{"formula": "thortveitite (Sc2Si2O7)", "sg": "C2/m", "xc": "r2SCAN+rVV10", "computed band gap [eV]": 4.97}
{"formula": "TiPN3", "sg": "C2/m", "xc": "DFT-HSE06", "computed band gap [eV]": 1.33}